Calculated properties

Q: What does HSE12s give for tetragonal TiNb2N (P4/nmm) (constrained to the HfNb2N lattice)?
A: The average DOS within approximately ±0.2 eV of the Fermi level is 0.525 states/eV per atom.

Task: estimate the LDA result for rhombohedral BaAlBSnO6 (R3) (remark: doubtful: it includes the strain energy of another functional's geometry).
Answer: heat of formation -2.7 eV/atom

Q: What does PET-MAD-S 1.6 (machine-learned potential) give for Zn5S3Se2 (R3m)?
A: The directionally averaged lattice thermal conductivity κL at 300 K is 15.51 W/mK, the lattice thermal conductivity perpendicular to the c axis at 300 K is 17.17 W/mK and the average lattice thermal conductivity of the isotopically pure crystal at 300 K is 16.26 W/mK.

Task: estimate the PBEsol result for Tl2MgGeS4 (I-42m).
Answer: conduction-band effective mass 0.33 m_0

Q: What does LDA give for tetragonal WCu2Al (P4/mmm)?
A: The heat of formation is 0.0 eV/atom.

Task: estimate the PBEsol result for tetragonal Ta3W3N4 (P4mm).
Answer: compression modulus 353 GPa

Task: estimate the PBEsol result for cubic ZrTaTi2 (Fm-3m).
Answer: average DOS within approximately ±0.2 eV of the Fermi level 1.964 states/eV per atom, mean magnitude of the group velocity on the Fermi surface 3.267 10⁵ m/s, unscreened plasma energy averaged over polarisation directions 6.447 eV and product of resistivity and electron mean free path, averaged over directions 4.934 10⁻¹⁶ Ω m²

Task: estimate the MS-PBEl result for Nb4AsP3 (Pmm2).
Answer: heat of formation -0.9 eV/atom

Q: What does EAM (force field) give for tetragonal Ni3Pd (I4/mmm)?
A: The shear modulus (VRH average) is 59.71 GPa, the modulus of elasticity (Hill average) is 159.0 GPa, the elastic stiffness constant C11 is 199.0 GPa, the elastic stiffness constant C12 is 138.4 GPa, the elastic stiffness constant C13 is 133.9 GPa and the elastic stiffness constant C33 is 205.0 GPa.

Q: What does PBEsol give for Ga3AsP2 (Cmc21) (remark: without LO-TO splitting)?
A: The highest optical phonon frequency at Γ is 370 cm⁻¹.

Task: estimate the PBEsol result for Ta4Mo3Pt (Pmmm).
Answer: compression modulus 252 GPa

Q: What does TM give for orthorhombic Pd3PtS4 (Fmmm)?
A: The ΔH_mix relative to PtS (P42/mmc) and PdS (P42/mmc) is -0.921 meV/atom.

Q: What does OFR2 give for rhombohedral CdPbF6 (R-3) (+3% equibiaxial strain in (0001))?
A: The mean atomic volume is 16 Å3/atom.

Task: estimate the HISS result for tetragonal Ga6P2As3Sb (P-4m2).
Answer: calculated electronic band gap 1.7 eV

Task: estimate the MACE-MPA-0 (machine-learned potential) result for Cd5S4Te (P3m1).
Answer: shear modulus (VRH average) 13.56 GPa, modulus of elasticity (Hill average) 36.94 GPa, elastic stiffness constant C11 61.51 GPa, elastic stiffness constant C12 36.97 GPa, elastic stiffness constant C13 31.77 GPa and elastic stiffness constant C33 77.01 GPa

Task: estimate the EAM (force field) result for tetragonal AgZr2Al (P4/mmm).
Answer: shear modulus (VRH average) 20.66 GPa, modulus of elasticity (Hill average) 57.89 GPa, elastic stiffness constant C11 152.9 GPa, elastic stiffness constant C12 66.63 GPa, elastic stiffness constant C13 87.98 GPa and elastic stiffness constant C33 101.2 GPa

Task: estimate the r2SCAN result for BaPtInSn2 (Imm2) (+0.8% biaxial strain in the (001) plane).
Answer: lattice parameter along the a axis 4.848 angstrom, cell length b 4.994 angstrom, lattice constant c 11.29 angstrom, crystallographic density Dx 8.322 g/cm^3, average nearest-neighbor distance 2.857 angstrom and shortest In–X distance (X in the first shell) 2.728 angstrom

Q: What does optB86b-vdW give for tetragonal PtZnGe4N4 (P42/mcm)?
A: The hole conductivity effective mass (directional harmonic mean) is 1.656 m_0.

Q: What does PBEsol give for RbAcSeTe (R3m)?
A: The static k value is 12.

Q: What does HSE06 give for tetragonal TiRhPtAl (I-4m2) (constrained to the TiCoPtAl lattice)?
A: The average DOS within approximately ±0.2 eV of the Fermi level is 0.130 states/eV per atom.

Task: estimate the TM result for BaNi2As2 (P-3m1).
Answer: average DOS within approximately ±0.2 eV of the Fermi level 0.609 states/eV per atom

Q: What does HLE16 give for trigonal FrRbAg2Te2 (P-3m1)?
A: The mean high-frequency relative permittivity is 4.679 and the mean long-wavelength refractive index is 2.163.

Task: estimate the PBEsol+U result for monoclinic Ba2V3O9 (P21) (+2.25% strain applied along the [001] axis).
Answer: magnetic moment 0.1 μB/atom

Task: estimate the r2SCAN result for tetragonal Y3Ru2Pt (P4/mmm) (constrained to the Y3Ru2Ni lattice).
Answer: room-temperature resistivity 7 μΩ cm